1. CaZnGaAl2 (I4mm, no. 107): r2SCAN unscreened plasma energy of the conduction electrons 4.95 eV, lowest principal unscreened plasma frequency 2.69 eV, lowest bulk plasmon energy 13.65 eV, solar absorptance α_s (opaque) 42 %, daylight transmission at 10 nm thickness 12 %, width of the photon-energy range with hyperbolic dispersion 0.22 eV
2. MgCuAl (Cmcm, no. 63): r2SCAN unscreened plasma energy of the conduction electrons 6.33 eV, lowest principal unscreened plasma frequency 5.53 eV, lowest bulk plasmon energy 14.57 eV, LSPR quality factor −ε′/ε″ (λ = 633 nm) 0.36, solar absorptance α_s (opaque) 29 %, daylight transmission at 10 nm thickness 15 %
3. CaPd6Ag6 (Immm, no. 71): r2SCAN unscreened plasma energy of the conduction electrons 4.91 eV, lowest principal unscreened plasma frequency 4.57 eV, lowest bulk plasmon energy 7.50 eV, LSPR quality factor −ε′/ε″ (λ = 633 nm) 0.47, solar absorptance α_s (opaque) 35 %, daylight transmission at 10 nm thickness 34 %
4. Zr2Ni3 (Cmce): r2SCAN unscreened plasma energy of the conduction electrons 3.22 eV, lowest principal unscreened plasma frequency 2.72 eV, lowest bulk plasmon energy 15.34 eV, LSPR quality factor −ε′/ε″ (λ = 633 nm) 0.24, solar absorptance α_s (opaque) 36 %, daylight transmission at 10 nm thickness 18 %
5. BaLa4Se5 (C2/m, no. 12): r2SCAN+rVV10 unscreened plasma energy of the conduction electrons 3.89 eV, lowest principal unscreened plasma frequency 3.28 eV, lowest bulk plasmon energy 11.25 eV, solar absorptance α_s (opaque) 50 %, daylight transmission at 10 nm thickness 72 %, width of the photon-energy range with hyperbolic dispersion 0.00 eV
6. Mg3AgAl3Ge2 (P-62m, no. 189): r2SCAN unscreened plasma energy of the conduction electrons 4.32 eV, lowest bulk plasmon energy 14.84 eV, solar absorptance α_s (opaque) 39 %, daylight transmission at 10 nm thickness 12 %, width of the photon-energy range with hyperbolic dispersion 0.00 eV, average interband contribution to Im(ε) in the 800–2500 nm range 26
7. LaRh2ZnSi (P4/nmm, no. 129): r2SCAN unscreened plasma energy of the conduction electrons 3.89 eV, lowest principal unscreened plasma frequency 3.76 eV, lowest bulk plasmon energy 14.44 eV, solar absorptance α_s (opaque) 43 %, daylight transmission at 10 nm thickness 23 %, width of the photon-energy range with hyperbolic dispersion 0.00 eV
8. Sc2Pt2Ge3 (Cmcm, no. 63): r2SCAN unscreened plasma energy of the conduction electrons 2.39 eV, lowest principal unscreened plasma frequency 1.78 eV, lowest bulk plasmon energy 17.28 eV, solar absorptance α_s (opaque) 49 %, daylight transmission at 10 nm thickness 22 %, width of the photon-energy range with hyperbolic dispersion 0.00 eV
9. Y6ZnTe3Se2 (C2/m): r2SCAN+rVV10 unscreened plasma energy of the conduction electrons 3.16 eV, lowest principal unscreened plasma frequency 2.66 eV, lowest bulk plasmon energy 15.82 eV, solar absorptance α_s (opaque) 60 %, daylight transmission at 10 nm thickness 53 %, width of the photon-energy range with hyperbolic dispersion 0.00 eV
10. Mg5Ag4Ga (P4/mmm, no. 123): r2SCAN unscreened plasma energy of the conduction electrons 7.52 eV, lowest principal unscreened plasma frequency 7.14 eV, lowest bulk plasmon energy 9.06 eV, LSPR quality factor −ε′/ε″ (λ = 633 nm) 1.1, solar absorptance α_s (opaque) 17 %, daylight transmission at 10 nm thickness 22 %
11. Ba2Au4ZnSi3 (P-4m2): r2SCAN unscreened plasma energy of the conduction electrons 4.54 eV, lowest principal unscreened plasma frequency 3.99 eV, lowest bulk plasmon energy 12.04 eV, LSPR quality factor −ε′/ε″ (λ = 633 nm) 0.05, solar absorptance α_s (opaque) 41 %, daylight transmission at 10 nm thickness 26 %
12. SrGa2Ge (Pnma, no. 62): r2SCAN unscreened plasma energy of the conduction electrons 2.79 eV, lowest principal unscreened plasma frequency 1.64 eV, lowest bulk plasmon energy 12.79 eV, LSPR quality factor −ε′/ε″ (λ = 633 nm) 0.03, solar absorptance α_s (opaque) 41 %, daylight transmission at 10 nm thickness 20 %
13. Ni6Sb (R-3m, no. 166): r2SCAN unscreened plasma energy of the conduction electrons 3.83 eV, lowest principal unscreened plasma frequency 2.87 eV, lowest bulk plasmon energy 15.03 eV, LSPR quality factor −ε′/ε″ (λ = 633 nm) 0.27, solar absorptance α_s (opaque) 37 %, daylight transmission at 10 nm thickness 28 %
14. LaYAu2Bi4 (P4mm, no. 99): r2SCAN+rVV10 unscreened plasma energy of the conduction electrons 4.39 eV, lowest principal unscreened plasma frequency 2.96 eV, lowest bulk plasmon energy 12.27 eV, LSPR quality factor −ε′/ε″ (λ = 633 nm) 0.19, solar absorptance α_s (opaque) 37 %, daylight transmission at 10 nm thickness 18 %
15. V5W11 (P4/mmm, no. 123): r2SCAN unscreened plasma energy of the conduction electrons 6.65 eV, lowest bulk plasmon energy 15.76 eV, LSPR quality factor −ε′/ε″ (λ = 633 nm) 0.05, solar absorptance α_s (opaque) 37 %, daylight transmission at 10 nm thickness 19 %, width of the photon-energy range with hyperbolic dispersion 0.00 eV
16. La3Ag2Al9 (Immm, no. 71): r2SCAN unscreened plasma energy of the conduction electrons 3.03 eV, lowest principal unscreened plasma frequency 2.72 eV, lowest bulk plasmon energy 13.11 eV, LSPR quality factor −ε′/ε″ (λ = 633 nm) 0.07, solar absorptance α_s (opaque) 39 %, daylight transmission at 10 nm thickness 17 %
17. Y2PCl2 (P-3m1, no. 164): r2SCAN+rVV10 unscreened plasma energy of the conduction electrons 3.53 eV, lowest principal unscreened plasma frequency 0.53 eV, lowest bulk plasmon energy 1.78 eV, interband absorption edge 2.23 eV, width Δ(ħω) of the transparency band above the plasmon 0.46 eV, solar absorptance α_s (opaque) 58 %
18. ordered Zr0.5Ti0.5Sb (P21, no. 4): r2SCAN unscreened plasma energy of the conduction electrons 3.48 eV, lowest bulk plasmon energy 17.36 eV, solar absorptance α_s (opaque) 50 %, daylight transmission at 10 nm thickness 26 %, width of the photon-energy range with hyperbolic dispersion 0.00 eV, average interband contribution to Im(ε) in the 800–2500 nm range 22
19. Y2Ru5ZnB2 (P4/mbm): r2SCAN unscreened plasma energy of the conduction electrons 3.72 eV, lowest principal unscreened plasma frequency 2.54 eV, lowest bulk plasmon energy 13.46 eV, LSPR quality factor −ε′/ε″ (λ = 633 nm) 0.31, solar absorptance α_s (opaque) 40 %, daylight transmission at 10 nm thickness 32 %
20. TiNb5Sb2 (P-4m2, no. 115): r2SCAN unscreened plasma energy of the conduction electrons 2.79 eV, lowest principal unscreened plasma frequency 2.68 eV, lowest bulk plasmon energy 19.92 eV, solar absorptance α_s (opaque) 40 %, daylight transmission at 10 nm thickness 16 %, width of the photon-energy range with hyperbolic dispersion 0.00 eV
21. La5Pd5Au2 (C2/m, no. 12): r2SCAN unscreened plasma energy of the conduction electrons 2.79 eV, lowest principal unscreened plasma frequency 2.34 eV, lowest bulk plasmon energy 10.73 eV, LSPR quality factor −ε′/ε″ (λ = 633 nm) 0.04, solar absorptance α_s (opaque) 46 %, daylight transmission at 10 nm thickness 35 %
22. CaMg2Ag2 (I4/mmm, no. 139): r2SCAN unscreened plasma energy of the conduction electrons 6.28 eV, lowest principal unscreened plasma frequency 6.07 eV, lowest bulk plasmon energy 9.38 eV, LSPR quality factor −ε′/ε″ (λ = 633 nm) 3.0, solar absorptance α_s (opaque) 16 %, daylight transmission at 10 nm thickness 45 %
23. NaPd3H2 (Cmmm, no. 65): r2SCAN unscreened plasma energy of the conduction electrons 4.50 eV, lowest principal unscreened plasma frequency 3.60 eV, LSPR quality factor −ε′/ε″ (λ = 633 nm) 0.02, solar absorptance α_s (opaque) 47 %, daylight transmission at 10 nm thickness 36 %, width of the photon-energy range with hyperbolic dispersion 0.00 eV
24. Ca2AuZn3Ge4 (P-4m2, no. 115): r2SCAN unscreened plasma energy of the conduction electrons 4.54 eV, lowest principal unscreened plasma frequency 2.58 eV, lowest bulk plasmon energy 14.19 eV, solar absorptance α_s (opaque) 40 %, daylight transmission at 10 nm thickness 24 %, width of the photon-energy range with hyperbolic dispersion 0.27 eV